First-principles data

Task: estimate the r2SCAN+D3(BJ) result for InAlTe3 (P2_1/m) (+3.6% shear strain between [010] and [001]).
Answer: ΔE vs. the undeformed cell 0.870 meV per atom and shearing stress 0.221 GPa

Q: What does PBEsol+DMFT give for VWS2Se2 (Cm) (on the lattice of MoWS2Se2)?
A: The largest long-lived d-shell local moment in the paramagnetic state is 0.353 Bohr magnetons, the largest instantaneous d-electron local moment is 1.827 Bohr magnetons and the mass enhancement factor is 1.256.